ωB97M-V//ωB97X-D3(BJ) run on gas-phase proton-transfer reaction SiCl(CH3)3 + CH3OH → SiCl(CH3)2(OCH3) + CH4 finished: enthalpy change from reactants to products at 298 K = -111.9 kJ/mol, Gibbs free energy of reaction at 100 °C and 1 bar = -107.4 kJ/mol, Gibbs free energy of reaction at 200 °C and 1 bar = -105.6 kJ/mol, Gibbs free energy of reaction at 300 °C and 1 bar = -103.6 kJ/mol, Gibbs free energy of reaction at 400 °C and 1 bar = -101.5 kJ/mol
PBE0-D3(BJ)//ωB97X-D3(BJ) run on gas-phase proton-transfer reaction Ga(CH3)3 + HCOOH → Ga(HCOO)(CH3)2 + CH4 finished: enthalpy change from reactants to products at 298 K = -150.9 kJ/mol
ωB97M-V//PBE0-D3(BJ) run on gas-phase reaction Ir(hfac)(CO)2 + NH3 → Ir(NH2)(CO)2 + Hhfac, hfac: hexafluoroacetylacetonato (remark: not checked against measurements) finished: reaction enthalpy change, ΔH_rxn (298 K) = 141.1 kJ/mol, ΔGr at 298 K and 1 bar = 126 kJ/mol, ΔGr at 500 K and 1 bar = 114 kJ/mol, ΔGr at 700 K and 1 bar = 102 kJ/mol
optB88-vdW//PBE0-D3(BJ) run on the gas-phase reaction Al(N(CH3)2)2I → Al(N(CH3)2)(CH3N)I + CH3 (remark: not checked against measurements) finished: molar enthalpy of reaction at 298 K = 345.5 kJ/mol
r²SCAN-D4//PBE0-D3(BJ) run on gas-phase reaction SiF2(CH3)2 → SiF(CH2)(CH3) + HF (remark: not checked against measurements) finished: molar enthalpy of reaction at 298 K = 397.0 kJ/mol
r²SCAN+rVV10//PBE0-D3(BJ) run on gas-phase reaction Al(CH3CH(CH2)CH3)2Br → Al(CH3CH(CH2)CH3)Br + CH3CH(CH2)CH3 (remark: not checked against measurements) finished: molar enthalpy of reaction at 298 K = 297.7 kJ/mol
r²SCAN-D4//ωB97X-D3(BJ) run on gas-phase ligand exchange Mo(CH2CHCH2)Cp(CO)2 + Si2H6 → MoHCp(CO)2 + CH2CHCH2SiH2SiH3 (remark: not checked against measurements) finished: enthalpy change from reactants to products at 298 K = 154.1 kJ/mol
ωB97M-V//PBE0-D3(BJ) run on the gas-phase reaction SbH2(OEt) → SbH3 + MeCHO (remark: not checked against measurements) finished: reaction enthalpy change, ΔH_rxn (298 K) = 63.5 kJ/mol, ΔGr at 298 K and 1 bar = 16 kJ/mol, ΔGr at 500 K and 1 bar = -16 kJ/mol, ΔGr at 700 K and 1 bar = -48 kJ/mol
CCSD(T)//ωB97X-D3(BJ) run on the gas-phase silylation Ti(CH3)Cl3 + SiH4 → Ti(SiH3)(CH3)Cl2 + HCl (remark: not checked against measurements) finished: enthalpy change from reactants to products at 298 K = 186.7 kJ/mol
PW6B95-D3(BJ)//ωB97X-D3(BJ) run on gas-phase metathesis of MoCl4 with SiH3N(CH3)2 to form Mo(N(CH3)2)Cl3 and SiH3Cl (remark: not checked against measurements) finished: enthalpy change from reactants to products at 298 K = -27.7 kJ/mol
PW6B95-D3(BJ)//ωB97X-D3(BJ) run on protonolysis reaction MoCl4 + CH3CH(CH3)OH → Mo(CH3CH(CH3)O)Cl3 + HCl in the gas phase (remark: the same calculation in ωB97M-V missed its lab check on transition metals' reaction enthalpies) finished: enthalpy change from reactants to products at 298 K = 5.3 kJ/mol
PBE0-D3(BJ) run on the gas-phase reaction Zr(NiPr2)4 → Zr(NHiPr)(NiPr2)3 + propene (remark: not checked against measurements) finished: reaction enthalpy change, ΔH_rxn (298 K) = 36.3 kJ/mol, molar reaction entropy Δ_rS_m at 298 K and 1 bar = 213 J/(mol K)
PBE0-D3(BJ) run on gas-phase reaction GaH2(NMe2) → GaH + HNMe2 (remark: not checked against measurements) finished: reaction enthalpy change, ΔH_rxn (298 K) = 118.5 kJ/mol, molar reaction entropy Δ_rS_m at 298 K and 1 bar = 148 J/(mol K)
PW6B95-D3(BJ)//ωB97X-D3(BJ) run on gas-phase proton-transfer reaction SiHCl3 + H2O2 → SiCl3OOH + H2 finished: enthalpy change from reactants to products at 298 K = -79.3 kJ/mol
PBE0-D3(BJ) run on gas-phase reaction Ir(EtCp)(cod) + H2O → Ir(OH)(cod) + EtCpH, cod: 1,5-cyclooctadiene (remark: not checked against measurements) finished: reaction enthalpy change, ΔH_rxn (298 K) = 210.3 kJ/mol, molar reaction entropy Δ_rS_m at 298 K and 1 bar = 55 J/(mol K)
r²SCAN+rVV10//PBE0-D3(BJ) run on the gas-phase reaction MoOF3 → MoF3 + O (remark: not checked against measurements) finished: molar enthalpy of reaction at 298 K = 613.5 kJ/mol